First-principles data

Within PBEsol on HSE06 geometries, Ta at an interstitial site in ZB GaAs (charge +2, spin 3/2, about Td symmetry, nucleus: As with 4 Ga at 2.48 to 2.54 Å and 1 Ta at 2.84 Å, 2.84 Å from the atom with the most spin, mean of 6 alike) is found to have a quadrupole coupling eQVzz/h of ⁷⁵As of -26.1 MHz and a net spin on the atom (in its Voronoi cell) of 0.114 electrons.